DFT results

crystal; functional; remark; activation barrier from the adsorbed reactant [eV]
Ir(211): cyclo[CH2CH2CH2CH2CH2CH2]* → cyclo[CH2CH2CH2CH2CH2CH]* + H*; RPBE//rev-vdW-DF2; the reactant is unbound in this method, so this means little; 0.48